- fluorinated m-HfO₂(-111) at a coverage of 18.3 F atoms nm⁻², N atom (bonded to 2 C, and to Hf of the surface) of intact adsorbed pyridine, areal coverage of 0.76 per square nanometer: r2SCAN+rVV10 (remark: the surface is metastable, as it has a lower form; a bond of the surface opens) nitrogen–carbon bond length 1.34 Å, adsorbate–surface N–Hf bond length 2.39 Å, height along the surface normal, measured from the adsorbate-free slab's topmost heavy atom 0.2 Å
- a-In-Ga-O (cation ratio In:Ga = 3:1), random O atom, undefected: r2SCAN with a full core hole (remark: such values missed their lab check; a learned potential made the glass) mean O K-edge onset energy of the 5 sites coordinated by 3 In and 1 Ga (at a cross section of 0.25 Mb, 1 eV broadening, aligned to the experimental ZnO peak) 532.11 eV, mean O K-edge NEXAFS onset of the 6 sites having 4 In as bonded neighbours (threshold of 0.25 Mb, spectra broadened by 1 eV and calibrated to the experimental peak of ZnO) 531.76 eV, mean O K-edge onset energy of the 6 sites coordinated by 1 In and 2 Ga (at a cross section of 0.25 Mb, 1 eV broadening, aligned to the experimental ZnO peak) 532.27 eV, E_centroid (O K-edge XAS, 528–548 eV, 1 eV broadening, calibrated to expt. ZnO peak, avg. of 32 sites) 538.34 eV, lowest of 32 site-resolved oxygen K-edge absorption centroids (taken from 528 to 548 eV, spectra broadened by 1 eV and calibrated to the experimental ZnO peak) 537.93 eV, O K-edge XANES centroid energy (max. of 32 sites, range 528–548 eV, broadening 1 eV, calibrated to the expt. ZnO peak) 538.87 eV
- hexagonal GaN (gallium nitride) in P6₃mc, Bi substituting for N at an IDB*-type inversion domain boundary on (10-10), q = 0: HSE06 on r2SCAN geometries (remark: not checked against measurements) ΔE_seg (site adjacent to the fault plane, nearest position, negative = segregation favored) 0.187 eV, minimum segregation energy among sites near the fault, negative if attractive -0.051 eV
- B at the Σ9 (221)[1-10] symmetric tilt grain boundary in fcc Rh, interstitial site, solute coverage 2.31 atoms/nm²: LAK + Landauer transport (remark: the same calculation in r2SCAN missed its lab check on pure metals' clean boundaries; may not be converged) additional specific resistance due to the solute 0.033 fΩ m², AR 0.430 fΩ m², mean probability of electron backscattering at the interface 49.4 %, area-normalized Landauer conductance 1.150 ×10¹⁵ S/m²
- gas-phase reaction InI2 → InI + I: r2SCAN-D4//PBE0-D3(BJ) (remark: not checked against measurements) bond dissociation enthalpy at 298 K 113.9 kJ mol⁻¹
- Cl-terminated Si₀.₅Ge₀.₅(100)-(2×1) (one Cl per dimer atom) after adsorption of 19.6 O atoms/nm², reaction 1/2 O2(g) → O(surface), surface unit cell of 1.23 nm²: HSE06//r2SCAN+rVV10 (remark: r2SCAN+rVV10 missed its lab check on metals; a rebuilt layer, which a real surface needn't reach; one random arrangement of the alloy) mean reaction energy between zero coverage and this coverage -3.72 eV, mean energy of reaction for raising the coverage from 13.1 per nm² to this value -3.79 eV
- gas-phase reaction Y(OEt)3 → YH(OEt)2 + MeCHO: PBE0-D3(BJ) (remark: not checked against measurements) reaction enthalpy at 298 K 246.0 kJ mol⁻¹, ΔS(298 K, 1 bar) for the reaction 169 J/(mol K)
- Mo(110)-(2×1)-O (θ = 1/2, 3-fold hollow sites), S atom (bonded to H and C, and to 2 Mo of the surface) of intact adsorbed EtSH, areal coverage of 0.89 per square nanometer: r2SCAN+rVV10 (remark: at best metastable, as a reacted form is lower) sulfur–hydrogen bond length 1.36 Å, sulfur–carbon bond length 1.83 Å, d_min(S_ads–Mo_surf) 2.45 Å, longest adsorbate–surface S–Mo bond 2.47 Å, height along the surface normal, measured from the adsorbate-free slab's topmost heavy atom 1.0 Å